{"compound": "ZrNI", "space_group": "#119", "method": "r²SCAN+rVV10", "net spin moment [μ_B/atom]": 0.00}
{"compound": "MgIn2Te4", "space_group": "#121", "method": "rev-vdW-DF2", "net spin moment [μ_B/atom]": 0.00}
{"compound": "LiMgPdAl", "space_group": "P4/nmm", "method": "r2SCAN", "net spin moment [μ_B/atom]": 0.00}
{"compound": "BaBi2", "space_group": "#11", "method": "r²SCAN+rVV10", "net spin moment [μ_B/atom]": 0.00}
{"compound": "TlPb2Te2Br", "space_group": "#71", "method": "r2SCAN", "net spin moment [μ_B/atom]": 0.00}
{"compound": "Na3AsS4", "space_group": "#161", "method": "r2SCAN", "net spin moment [μ_B/atom]": 0.00}
{"compound": "SrNb6O", "space_group": "P4/nmm", "method": "r²SCAN+rVV10", "net spin moment [μ_B/atom]": 0.00}
{"compound": "Ca3NiN", "space_group": "#63", "method": "r2SCAN", "net spin moment [μ_B/atom]": 0.00}
{"compound": "Sb3O3(BO3)", "space_group": "#146", "method": "r²SCAN+rVV10", "net spin moment [μ_B/atom]": 0.00}
{"compound": "Na2TlInTe4", "space_group": "#121", "method": "r²SCAN+rVV10", "net spin moment [μ_B/atom]": 0.00}
{"compound": "AsSeI", "space_group": "Pnma", "method": "rev-vdW-DF2", "net spin moment [μ_B/atom]": 0.00}
{"compound": "Ta2AuBe2", "space_group": "#127", "method": "r2SCAN", "net spin moment [μ_B/atom]": 0.00}
{"compound": "CsVBr3", "space_group": "#194", "method": "r²SCAN+U+rVV10", "net spin moment [μ_B/atom]": 0.00}
{"compound": "Ni3Cu10Zn9Ga4", "space_group": "#166", "method": "r2SCAN", "net spin moment [μ_B/atom]": 0.00}
{"compound": "CsZn4As3", "space_group": "#123", "method": "r2SCAN", "net spin moment [μ_B/atom]": 0.00}
{"compound": "Ca2BN2(N3)", "space_group": "#12", "method": "r2SCAN", "net spin moment [μ_B/atom]": 0.00}